r²SCAN run on SmZn2Al2 (I4/mmm, no. 139) (remark: 4f moments left out) finished: magnetic moment = 0.00 μB per atom